Calculated properties

r2SCAN predicts that rock-salt americium monotelluride has a net spin moment of 3.5 μB/atom.
HSE06+D3 predicts that orthorhombic KCu2BS3 (#62) has a net spin moment of 0.0 μB/atom.
r2SCAN+rVV10 gives In13N8 (R3m) a net spin moment of 0.0 μB/atom.
r2SCAN+rVV10 gives tetragonal CsNbN2 (#122) a net spin moment of 0.0 μB/atom.